{"formula": "CoNi7", "sg": "P-6m2", "xc": "DFT-r2SCAN", "density [g/cm³]": 9.24, "energy above the lowest-energy combination of other phases [meV/atom]": 46, "cohesion energy [eV/atom]": 4.62, "total DOS at the Fermi energy [per eV per atom]": 1.56}
{"formula": "Mg5SiP2", "sg": "R-3m", "xc": "DFT-r2SCAN", "density [g/cm³]": 2.19, "energy above the lowest-energy combination of other phases [meV/atom]": 54, "cohesion energy [eV/atom]": 3.04}